DFT results

With MACE-MPA-0 (machine-learned potential), we obtain for MgBe5B4O12 (P2/m, No. 10) (remark: doubtful: the cell and its end members may not have kept one structure) an excess enthalpy over a mechanical mixture of Pnnm Mg3B2O6 and Pnnm Be3B2O6 of 55.61 meV atom⁻¹. Calculations on Mg2BeB2O6 (Pnn2, No. 34) with MACE-MPA-0 (machine-learned potential) (remark: doubtful: the cell and its end members may not have kept one structure) yield an excess enthalpy over a mechanical mixture of Pnnm Mg3B2O6 and Pnnm Be3B2O6 of 67.29 meV atom⁻¹.